DFT results

Sb4Se5S, sheet by r²SCAN+D4 (remark: doubtful: it includes the strain energy of another functional's geometry) => mixing energy relative to isostructural Sb2S3 and Sb2Se3 sheets -3.24 meV/atom